First-principles data

Task: estimate the r²SCAN on r²SCAN+rVV10 geometries result for rhenium-doped 2H-MoTe$_{2}$ (P63/mmc) at a doping level of 5.4×10²⁰ atoms/cm³ (4.17% Mo-site substitution) (bulk layered crystal, periodic array of neutral dopants, at the undoped r2SCAN+rVV10 lattice, site symmetry mm2, no spin-orbit coupling) (remark: not checked against measurements; another form is close in energy, and other methods may prefer it).
Answer: share of the conduction band edge on Re 5.5 % and spin splitting of the conduction band edge (minority minus majority) 0.012 eV